Density, by material and method

orthorhombic CsO4I (Pnma): calculated: HSE06 3.985 g/cm³ | lab: 4.259 g/cm³ (288 K)
murchisite (Cr5S6) (P-31c): calculated: r²SCAN 4.11 g/cm³ | lab: 4.261 g/cm³ (x-ray); 4.26 g/cm³ (trigonal)
CdP4 (P21/c): calculated: r²SCAN 3.79 g/cm³; PBE 3.72 g/cm³; HSE06 3.8 g/cm³; PBEsol 3.91 g/cm³; r2SCAN+rVV10 3.85 g/cm³ | lab: 3.9 g/cm³ (monoclinic)
NaSbF4 (P21/c): calculated: r2SCAN+rVV10 4.17 g/cm³ | lab: 3.83 g/cm³; 3.85 g/cm³ (calculated from measured unit cell, X-ray cell)
RbSb (P212121): calculated: HSE06 3.926 g/cm³; r2SCAN+rVV10 4.11 g/cm³; HSEsol 4.12 g/cm³; PBE 3.83 g/cm³; r²SCAN 3.96 g/cm³ | lab: 4.08 g/cm³ (X-ray)
alpha-MoB2 (P6/mmm): calculated: PBE 7.397 g/cm³; r²SCAN 7.45 g/cm³; PBEsol 7.544 g/cm³ | lab: 8 g/cm³ (hexagonal); 7.8 g/cm³ (hexagonal); 7.78 g/cm³ (AlB2 type, X-ray density)
Na2MoTe4O12 (C2/c): calculated: r²SCAN 5.08 g/cm³ | lab: 5.086 g/cm³ (calculated from X-ray cell, X-ray diffraction)
Pr2O3 (P-3m1): calculated: PBEsol 7.554 g/cm³ | lab: 6.9 g/cm³ (hexagonal, 298 K); 7.07 g/cm³ (hexagonal); 6.88 g/cm³ (trigonal)
PtBi2 (Pbca): calculated: r2SCAN+rVV10 13.1 g/cm³; r²SCAN 12.91 g/cm³ | lab: 13.34 g/cm³ (pararammelsbergite, 298 K)
cubic PtBi2: calculated: PBE 12.77 g/cm³; PBEsol 13.4 g/cm³; r2SCAN+rVV10 13.34 g/cm³; r²SCAN 13.13 g/cm³ | lab: 13.526 g/cm³ (pyrite, 298 K)
Tl3VS4 (I-43m): calculated: r²SCAN 6.02 g/cm³; PBEsol 6.415 g/cm³; PBE 5.81 g/cm³; r2SCAN+rVV10 6.23 g/cm³ | lab: 6.24 g/cm³ (cubic)
KNH2 (P21/m): calculated: rev-vdW-DF2 1.75 g/cm³; HSE06+D3 1.84 g/cm³; PBEsol 1.801 g/cm³; r²SCAN 1.75 g/cm³; r2SCAN+rVV10 1.8 g/cm³ | lab: 1.59 g/cm³; 1.65 g/cm³; 1.64 g/cm³ (298 K)
K4UO2(CO3)3 (C2/c): calculated: r²SCAN 3.51 g/cm³; HSE06 3.42 g/cm³ | lab: 3.531 g/cm³ (agricolaite, calculated from X-ray cell, X-ray density)
U3Ga5 (Cmcm): calculated: r²SCAN 10.31 g/cm³ | lab: 10.726 g/cm³ (Pu3Pd5 type, nearly single-phase sample)
CaAlSiO4(OH) (P212121): calculated: r²SCAN 3.43 g/cm³ | lab: 3.42 g/cm³ (vuagnatite, calculated from X-ray cell)
AlB2-type ThAl2: calculated: PBE 6.76 g/cm³; PBEsol 6.95 g/cm³; LDA 7.08 g/cm³; r²SCAN 6.75 g/cm³; r2SCAN+rVV10 6.8 g/cm³ | lab: 6.85 g/cm³ (AlB2 type, powder, X-ray density); 6.84 g/cm³ (AlB2 type, powder, experimental density)